Computed values

Calculations on gaseous CaCl2 (name: calcium dichloride) with ωB97X-D3(BJ) yield a r(Ca-Cl) (center to ligand) of 2.455 Å and a θ_Cl-Ca-Cl of 180 degrees.